formula, symmetry, case, theory, result
Mg₅YPt, "Cmcm, no. 63", "Cu_Mg center (10-fold site), site fraction 1/30", PBEsol, electronic density of states near the Fermi level (within about 0.4 eV) 0.478 states/eV per atom
La3Co3Sb, P63/m, -, N12, electronic density of states near the Fermi level (within about 0.4 eV) 1.404 states/eV per atom; spin polarisation in the vicinity of the Fermi level -22.43 %; largest on-site spin moment 0.503 μB
Cs₂MnFeC₆N₆, "I4/mmm, no. 139", "B_C center, site fraction 1/12", PBEsol, electronic density of states near the Fermi level (within about 0.4 eV) 0.230 states/eV per atom; spin polarisation in the vicinity of the Fermi level -96.80 %; net spin magnetisation per cell 3 μB; largest on-site spin moment 1.282 μB
Ba₂Au₅Ag₅, "Pmmm, no. 47", "Ca_Ba center (next to 12 Ag and 6 Au), site fraction 1/4", r2SCAN+SOC, electronic density of states near the Fermi level (within about 0.4 eV) 0.357 states/eV per atom
Pd₁₂Se₁₅Cl, "Pm, no. 6", -, revTPSS, electronic density of states near the Fermi level (within about 0.4 eV) 0.543 states/eV per atom
Au₃In₄Sb₂, "P3m1, no. 156", "Zn_Au center (next to 7 In and 1 Sb), site fraction 1/12", r2SCAN+rVV10, electronic density of states near the Fermi level (within about 0.4 eV) 0.322 states/eV per atom
YSc₂S₃, "P3̄m1, no. 164", "neutral V_Y center, supercell size: 24 atoms", HISS, electronic density of states near the Fermi level (within about 0.4 eV) 0.354 states/eV per atom
La4InCl5, P-1, "Se substituting for Cl (site 2 of 3), 1 in 20", r2SCAN, electronic density of states near the Fermi level (within about 0.4 eV) 0.469 states/eV per atom